Q: What does r2SCAN give for Zr segregated at the Σ7 (213̄0)[0001] symmetric tilt grain boundary in hcp Ru (most stable site, one solute atom per 0.61 nm²)?
A: The r_min(Zr–Ru) measured from the solute is 2.73 Å, the q_Bader of the Zr solute is 1.68 e, the Hirshfeld magnetic moment of the Zr solute is 0.00 μB and the Zr solute Voronoi volume is 17.7 Å3.